First-principles data

| crystal | space group | system | experimental value | theory | remark | result |
|---|---|---|---|---|---|---|
| tetragonal Al3 Co1 Ni2 | P4/mmm | - | - | MACE-MPA-0 (machine-learned potential) | - | elastic stiffness constant C44 121.9 GPa; Poisson's ratio (Voigt–Reuss–Hill average) 0.296; longitudinal wave velocity of the polycrystalline aggregate 6.916 km/s; v_t (polycrystal) 3.721 km/s; Debye temperature from elastic wave velocities 542.1 K |
| tetragonal Mg2 Sr1 Zn2 | I4/mmm | - | - | PET-OMat-S (machine-learned potential) | - | elastic stiffness constant C44 24.25 GPa; Poisson's ratio (Voigt–Reuss–Hill average) 0.330 |
| PdPtSi2 | P4mm | - | - | MACE-MPA-0 (machine-learned potential) | - | elastic stiffness constant C44 71.78 GPa; Poisson's ratio (Voigt–Reuss–Hill average) 0.331 |
| tetragonal Na1 Pd1 Sr3 | I4mm | - | - | PET-MAD-S 1.6 (machine-learned potential) | - | elastic stiffness constant C44 4.59 GPa; Poisson's ratio (Voigt–Reuss–Hill average) 0.285; longitudinal wave velocity of the polycrystalline aggregate 2.758 km/s; v_t (polycrystal) 1.512 km/s; Debye temperature from elastic wave velocities 143.3 K |
| trigonal Cu5 Ni1 Ru2 | P3m1 | - | - | PET-OMat-S (machine-learned potential) | - | elastic stiffness constant C44 54.70 GPa; Poisson's ratio (Voigt–Reuss–Hill average) 0.325; longitudinal wave velocity of the polycrystalline aggregate 5.258 km/s; v_t (polycrystal) 2.678 km/s; Debye temperature from elastic wave velocities 386.2 K |
| tetragonal Au1 Pt5 | P4/mmm | - | - | PET-OMat-S (machine-learned potential) | - | elastic stiffness constant C44 55.59 GPa; Poisson's ratio (Voigt–Reuss–Hill average) 0.417; longitudinal wave velocity of the polycrystalline aggregate 3.636 km/s; v_t (polycrystal) 1.375 km/s; Debye temperature from elastic wave velocities 184.4 K |
| rhombohedral Mg1 Sc2 Se6 Si1 | R-3 | - | - | SevenNet-l3i5 (machine-learned potential) | - | elastic stiffness constant C44 30.05 GPa; Poisson's ratio (Voigt–Reuss–Hill average) 0.278; longitudinal wave velocity of the polycrystalline aggregate 4.425 km/s; v_t (polycrystal) 2.456 km/s; Debye temperature from elastic wave velocities 286.4 K |
| tetragonal Nb2 Ni1 | P4/nmm | - | - | SevenNet-l3i5 (machine-learned potential) | - | elastic stiffness constant C44 45.71 GPa; Poisson's ratio (Voigt–Reuss–Hill average) 0.403; longitudinal wave velocity of the polycrystalline aggregate 5.798 km/s; v_t (polycrystal) 2.340 km/s; Debye temperature from elastic wave velocities 312.6 K |
| tetragonal As2 Er1 Pd1 | P4/nmm | same cell size and shape as UPdAs2 | - | PET-OMat-S (machine-learned potential) | - | elastic stiffness constant C44 51.14 GPa; Poisson's ratio (Voigt–Reuss–Hill average) 0.313; longitudinal wave velocity of the polycrystalline aggregate 4.131 km/s; v_t (polycrystal) 2.155 km/s; Debye temperature from elastic wave velocities 269.2 K |
| hexagonal Cr1 S1 | P63/mmc | - | - | PET-OMat-S (machine-learned potential) | not the ground state | elastic stiffness constant C44 55.41 GPa; Poisson's ratio (Voigt–Reuss–Hill average) 0.217; longitudinal wave velocity of the polycrystalline aggregate 5.293 km/s; v_t (polycrystal) 3.182 km/s; Debye temperature from elastic wave velocities 426.1 K |
| Co4Mo3 | I4/mmm | - | - | EAM (force field) | doubtful: it relaxed to a cell whose proportions differ from the given one's by over 8% | elastic stiffness constant C44 95.17 GPa; Poisson's ratio (Voigt–Reuss–Hill average) 0.323; longitudinal wave velocity of the polycrystalline aggregate 5.242 km/s; v_t (polycrystal) 2.679 km/s; Debye temperature from elastic wave velocities 376.7 K |
| hexagonal Au3 Pt2 Y3 | P-62m | - | - | SevenNet-0 (machine-learned potential) | - | elastic stiffness constant C44 28.56 GPa; Poisson's ratio (Voigt–Reuss–Hill average) 0.392; longitudinal wave velocity of the polycrystalline aggregate 3.195 km/s; v_t (polycrystal) 1.345 km/s; Debye temperature from elastic wave velocities 161.4 K |
| trigonal Ni2 Pt1 Ru7 | P3m1 | - | - | PET-OMat-S (machine-learned potential) | - | elastic stiffness constant C44 99.14 GPa; Poisson's ratio (Voigt–Reuss–Hill average) 0.298; longitudinal wave velocity of the polycrystalline aggregate 5.846 km/s; v_t (polycrystal) 3.136 km/s; Debye temperature from elastic wave velocities 438.1 K |
| tetragonal Ba1 Rh1 Ru1 Sn2 | P4/nmm | - | - | SevenNet-l3i5 (machine-learned potential) | - | elastic stiffness constant C44 5.03 GPa; Poisson's ratio (Voigt–Reuss–Hill average) 0.453; longitudinal wave velocity of the polycrystalline aggregate 3.396 km/s; v_t (polycrystal) 1.001 km/s; Debye temperature from elastic wave velocities 118.2 K |
| rhombohedral Mn7 Nb6 | R-3m | - | - | PET-OMat-S (machine-learned potential) | - | elastic stiffness constant C44 56.32 GPa; Poisson's ratio (Voigt–Reuss–Hill average) 0.362; longitudinal wave velocity of the polycrystalline aggregate 5.465 km/s; v_t (polycrystal) 2.541 km/s; Debye temperature from elastic wave velocities 351.3 K |
| hexagonal Co1 Ru1 Ta1 | P63/mmc | - | - | PET-OMat-S (machine-learned potential) | - | elastic stiffness constant C44 75.22 GPa; Poisson's ratio (Voigt–Reuss–Hill average) 0.326; longitudinal wave velocity of the polycrystalline aggregate 5.217 km/s; v_t (polycrystal) 2.652 km/s; Debye temperature from elastic wave velocities 368.0 K |
| rhombohedral C1 N4 Nb1 Ti4 | R3m | - | - | MACE-MPA-0 (machine-learned potential) | - | elastic stiffness constant C44 202.6 GPa; Poisson's ratio (Voigt–Reuss–Hill average) 0.246; longitudinal wave velocity of the polycrystalline aggregate 9.235 km/s; v_t (polycrystal) 5.363 km/s; Debye temperature from elastic wave velocities 824.7 K |
| trigonal Co4 Ni1 Ru1 | P3m1 | - | - | MACE-MPA-0 (machine-learned potential) | - | elastic stiffness constant C44 82.69 GPa; Poisson's ratio (Voigt–Reuss–Hill average) 0.288; longitudinal wave velocity of the polycrystalline aggregate 5.981 km/s; v_t (polycrystal) 3.264 km/s; Debye temperature from elastic wave velocities 480.1 K |
| hexagonal Mn1 S1 | P63/mmc | - | Mn1 S1 (NaCl type, Fm-3m): Debye temperature 420 K (from elastic constants) | CHGNet 0.3.0 (machine-learned potential) | not the ground state; doubtful: it relaxed to a cell whose proportions differ from the given one's by over 8% | elastic stiffness constant C44 31.96 GPa; Poisson's ratio (Voigt–Reuss–Hill average) 0.396; longitudinal wave velocity of the polycrystalline aggregate 5.946 km/s; v_t (polycrystal) 2.467 km/s; Debye temperature from elastic wave velocities 353.5 K |
| Nb2VCr2N5 | R3m | - | - | MACE-MPA-0 (machine-learned potential) | - | elastic stiffness constant C44 136.3 GPa; Poisson's ratio (Voigt–Reuss–Hill average) 0.342; longitudinal wave velocity of the polycrystalline aggregate 7.194 km/s; v_t (polycrystal) 3.527 km/s; Debye temperature from elastic wave velocities 557.8 K |
| rhombohedral Cd3 Hg1 Se4 | R3m | - | - | Stillinger-Weber (force field) | - | elastic stiffness constant C44 25.16 GPa; Poisson's ratio (Voigt–Reuss–Hill average) 0.278; longitudinal wave velocity of the polycrystalline aggregate 3.757 km/s; v_t (polycrystal) 2.084 km/s; Debye temperature from elastic wave velocities 228.2 K |
| NbMn4Co | F-43m | - | - | DFT (PBEsol) | - | elastic stiffness constant C44 119.2 GPa; highest spin magnetic moment among all atomic sites 0.540 Bohr magnetons; Poisson's ratio (Voigt–Reuss–Hill average) 0.312; longitudinal wave velocity of the polycrystalline aggregate 6.814 km/s; v_t (polycrystal) 3.562 km/s; Debye temperature from elastic wave velocities 523.4 K |
| hexagonal Au2 Mg1 Y1 | P63/mmc | - | - | PET-OMAD-S (machine-learned potential) | - | elastic stiffness constant C44 37.58 GPa; Poisson's ratio (Voigt–Reuss–Hill average) 0.317; longitudinal wave velocity of the polycrystalline aggregate 3.770 km/s; v_t (polycrystal) 1.954 km/s; Debye temperature from elastic wave velocities 238.0 K |
| tetragonal Fe1 Mo4 Nb5 | P4/mmm | - | - | SevenNet-l3i5 (machine-learned potential) | - | elastic stiffness constant C44 38.29 GPa; Poisson's ratio (Voigt–Reuss–Hill average) 0.408; longitudinal wave velocity of the polycrystalline aggregate 5.331 km/s; v_t (polycrystal) 2.105 km/s; Debye temperature from elastic wave velocities 278.4 K |
| rhombohedral S6 Se2 Ti1 W3 | R-3m | - | - | PET-OMAD-S (machine-learned potential) | - | elastic stiffness constant C44 43.12 GPa; Poisson's ratio (Voigt–Reuss–Hill average) 0.274; longitudinal wave velocity of the polycrystalline aggregate 4.148 km/s; v_t (polycrystal) 2.314 km/s; Debye temperature from elastic wave velocities 293.7 K |
| rhombohedral B1 Ga4 P5 | R3m | - | - | PET-OMat-S (machine-learned potential) | - | elastic stiffness constant C44 48.56 GPa; Poisson's ratio (Voigt–Reuss–Hill average) 0.238; Vickers hardness (empirical model) 8.092 GPa; longitudinal wave velocity of the polycrystalline aggregate 6.328 km/s; v_t (polycrystal) 3.710 km/s; Debye temperature from elastic wave velocities 459.2 K |
| trigonal Ge2 Sr1 Te3 | P-3m1 | - | - | PET-OMat-S (machine-learned potential) | - | elastic stiffness constant C44 39.16 GPa; Poisson's ratio (Voigt–Reuss–Hill average) 0.246; longitudinal wave velocity of the polycrystalline aggregate 3.762 km/s; v_t (polycrystal) 2.185 km/s; Debye temperature from elastic wave velocities 230.1 K |
| tetragonal Cu1 Mo2 Ti3 | P4/mmm | - | - | EAM (force field) | - | elastic stiffness constant C44 87.21 GPa; Poisson's ratio (Voigt–Reuss–Hill average) 0.300 |
| Li2NbVSe4 | P-6m2 | - | - | PET-OMat-S (machine-learned potential) | - | elastic stiffness constant C44 36.57 GPa; Poisson's ratio (Voigt–Reuss–Hill average) 0.239; longitudinal wave velocity of the polycrystalline aggregate 4.577 km/s; v_t (polycrystal) 2.679 km/s; Debye temperature from elastic wave velocities 338.8 K |
| rhombohedral Ge1 Si5 | R32 | - | - | GFN1-xTB (tight binding) | - | elastic stiffness constant C44 33.75 GPa; Poisson's ratio (Voigt–Reuss–Hill average) 0.276; Vickers hardness (empirical model) 6.513 GPa; longitudinal wave velocity of the polycrystalline aggregate 7.274 km/s; v_t (polycrystal) 4.046 km/s; Debye temperature from elastic wave velocities 476.1 K |
| rhombohedral Mg2 Se3 Te2 Zn3 | R3m | - | - | SevenNet-0 (machine-learned potential) | - | elastic stiffness constant C44 15.87 GPa; Poisson's ratio (Voigt–Reuss–Hill average) 0.327; longitudinal wave velocity of the polycrystalline aggregate 3.978 km/s; v_t (polycrystal) 2.018 km/s; Debye temperature from elastic wave velocities 223.3 K |
| rhombohedral Ir3 Zn4 | R-3m | - | - | PET-OMat-S (machine-learned potential) | - | elastic stiffness constant C44 31.87 GPa; Poisson's ratio (Voigt–Reuss–Hill average) 0.373; longitudinal wave velocity of the polycrystalline aggregate 4.084 km/s; v_t (polycrystal) 1.838 km/s; Debye temperature from elastic wave velocities 248.6 K |